With rVV10, we obtain for hafnium tungstate (HfW₂O₈) (P3̄m1) (biaxially strained by -0.8% in the (0001) plane) (remark: doubtful: it relaxed to a cell whose proportions differ from the given one's by over 8%; without LO-TO splitting) a highest phonon wavenumber at q = 0 (without LO–TO splitting) of 1017 cm-1. Calculations on Al1 Ga2 N1 Sb2 (P3m1) with PET-OMat-S (machine-learned potential) (remark: without LO-TO splitting) yield a highest phonon wavenumber at q = 0 (without LO–TO splitting) of 542 cm-1.